Calculated properties

Q: What does r²SCAN give for an In atom (with a share of the trapped electrons; neighbours O at 2.08, 2.11 and 2.18 Å; nearest metal Ga at 2.71 Å; 1.66 Å from the defect) at an O vacancy (charge 0; the missing O was bonded to 2 In and 1 Ga; nearest metals Ga at 1.5 Å, In at 1.7 Å, In at 2.5 Å, Ga at 2.8 Å and Zn at 3.1 Å) in a-InGaZnO (In:Ga:Zn = 2:3:1) (remark: a learned potential made the glass)?
A: The defect-induced increase in the s-electron population of the atom's sphere is 0.10.

Q: What does r²SCAN give for a Ga atom (with a share of the trapped electrons; neighbours O at 1.85, 1.91 and 2.02 Å; nearest metal In at 2.67 Å; 1.52 Å from the defect) at an O vacancy (charge 0; the missing O was bonded to 1 In, 1 Ga and 1 Zn; nearest metals Ga at 1.5 Å, In at 1.6 Å, Zn at 2.2 Å, Ga at 3.3 Å and Ga at 3.6 Å) in a-InGaZnO (In:Ga:Zn = 1:4:1) (remark: a learned potential made the glass)?
A: The defect-induced increase in the s-electron population of the atom's sphere is 0.08.